Task: estimate the HSE06@PBE result for monoclinic HfNb₂GeO₈ [Cm].
Answer: theoretical VBM–CBM gap 2.74 eV

Task: estimate the optB88-vdW result for tetragonal Cr₂Au [I4/mmm] (remark: doubtful).
Answer: theoretical VBM–CBM gap 0.00 eV